First-principles data

r2SCAN with semicore states predicts that a Zn atom (bonded to 4 O at 1.91 to 2.04 Å) in amorphous In-Ga-Zn oxide (In:Ga:Zn = 2:1:3) (defect-free, quenched sample 5) (remark: such values missed their lab check; a learned potential made the glass) has a zinc-67 quadrupolar coupling C_Q of -20.1 MHz.
HSE06 on r2SCAN geometries predicts that a Zn atom (with a share of the trapped electrons; neighbours O at 1.96 and 1.97 Å; nearest metal Zn at 2.42 Å; 1.66 Å from the defect) at an O vacancy with one H 4.2 Å away (charge -1; as H on metal; the missing O was bonded to 4 Zn; the metals nearest to the vacant site are Zn at 1.5 Å, Zn at 1.7 Å, In at 2.1 Å, Zn at 2.7 Å and Zn at 3.3 Å) in amorphous In-Ga-Zn oxide (In:Ga:Zn = 1:1:4) (remark: such values missed their lab check; a learned potential made the glass; it may ionize in a larger cell; metals trap two of the electrons, and in HSE06 such forms are almost never as stable as charge +1) has a zinc-67 quadrupolar coupling C_Q of 38.8 MHz and a quadrupole asymmetry parameter η of 0.35.
r2SCAN gives a Zn atom (bonded to 2 O and 1 H; to 3 O without the defect; 1.71 Å from the defect) at an O vacancy holding one H (charge +1; as H on metal; the missing O was bonded to 2 Ga and 1 Zn; nearest metals Ga at 1.8 Å, Zn at 2.0 Å, Ga at 2.8 Å, Ga at 3.5 Å and Ga at 3.6 Å) in a-GaZnO (Ga:Zn = 1:1) (remark: such values missed their lab check; a learned potential made the glass) a zinc-67 quadrupolar coupling C_Q of 43.2 MHz and a quadrupole asymmetry parameter η of 0.32.
LAK on r2SCAN geometries predicts that a Zn atom (bonded to 4 O; 3.93 Å from the defect) at interstitial H (charge -1; as H on metal; nearest metals Zn at 1.6 Å, Zn at 1.7 Å, Zn at 2.8 Å, Zn at 2.8 Å and Ga at 2.9 Å) in amorphous indium gallium zinc oxide with an atomic ratio of In:Ga:Zn = 1:3:6 (remark: such values missed their lab check; a learned potential made the glass; usually not the lowest form at this charge; includes a lasting rearrangement of the glass) has a zinc-67 quadrupolar coupling C_Q of 23.7 MHz.